| compound | space group | method | result |
|---|---|---|---|
| CuFeO | P4/nmm | r2SCAN | intraband plasma frequency 0.82 eV; rms band velocity at the Fermi level 1.75 ×10⁵ m/s; ρλ 160 ×10⁻¹⁶ Ω m²; minimum plasma frequency 0.68 eV; plasma frequency along the direction where it is highest 1.03 eV; resistivity scaling figure of merit ρλ for the best axis 150 ×10⁻¹⁶ Ω m² |
| Y2Ni3PtGa2 | P3m1 | r2SCAN | absorption cross section per particle volume (C<sub>abs</sub>/V) for a small sphere immersed in water, 400 to 700 nm 23 μm²/μm³; absorption cross section per particle volume (C<sub>abs</sub>/V) for a small sphere immersed in water, 700 to 1350 nm 6.0 μm²/μm³ |
| La2 Mg3 Ru2 | C2/m, no. 12 | r2SCAN | d<sub>NN</sub>(Ru–Ru) 2.40 Å; closest Mg–Ru contact distance 2.75 Å; closest La–Ru contact distance 3.04 Å |
| vysotskite (PdS) | P4<sub>2</sub>/m, no. 84 | r2SCAN | electron effective mass for density of states calculations 0.42 m_0; electron effective density of states (Nc) at 300 K 6.7e+18 cm⁻³; ΔE to next CB 2.21 eV; m<sub>h</sub>* 1.6 m_0; effective hole mass for density of states calculations 3.6 m_0; N<sub>v</sub> at 300 K 1.7e+20 cm⁻³ |